Formula; Case; Method; Center–ligand internuclear distance R(V–Br) [Å]; Smallest bromine–vanadium–bromine angle [deg]; Largest Br–V–Br bond angle [deg]
gaseous VBr4⁺; singlet, cation of: vanadium tetrabromide; ωB97X-D3(BJ); 2.187; 109; 110